Simulation summary

At the DFT-PBEsol level, a (110)-oriented surface of Cu1 Ru2 Ti1 (P4/mmm) (8.7 Å thick film) shows a mean nearest-neighbor separation of 2.519 Å, a slab thickness between the outermost nuclei of 7.220 Å and a minimum atomic pair distance r_min of 2.493 Å.
At the DFT (LDA) level, a 2D sheet of Bi1 S1 Sb1 Te2 (R3m) (thickness 1 layer) (remark: doubtful) shows an electron affinity χ of 4.3 eV.
According to DFT-PBEsol, C7 Ge5 (Cm) has a DOS near E_F (about ±0.4 eV) of 0.191 states/eV per atom.
At the PBE+D3(BJ) level, TaSe2 (C2/m) shows a mean layer spacing of 6.079 Å.
According to WC, the (010) surface of TiSi (Cmmm) (8.4 Å film) (remark: doubtful: it includes the strain energy of another functional's geometry) has a surface energy σ of 1.4 J/m².
At the DFT-PBEsol level, the (11-20) surface of Cr2GaC MAX phase (P63/mmc) (7.1 Å film) (remark: doubtful) shows a workfunction of 4.3 eV.
According to DFT-PBE, a (001)-oriented surface of In (Im-3m) (9.3 Å thick film) has a calculated bandgap energy of 0.0 eV. When bulk In (phase not stated) is measured, the band gap is 0 eV (a metal, no gap).
According to DFT-PBEsol, the (100) surface of TiNiGe (Pnma) (6.2 Å film) has a workfunction of 3.0 eV.
According to SCAN, B2 C1 Si1 Zn1 (Pmn21) has a DOS near E_F (about ±0.4 eV) of 0.112 states/eV per atom.
According to DFT-PBEsol, Ba1 Na3 P3 Sr2 (Amm2) has an incompressibility of 39 GPa.
At the DFT (LDA) level, the (11-20) surface of NaNCO (R3m) (3.5 Å film) shows an IP of 6.9 eV.
At the DFT-PBEsol level, Pb6S5Se (P-3m1) (remark: doubtful: the gap is so narrow that the bands may be inverted) shows a conduction-band effective mass of 0.12 m_e.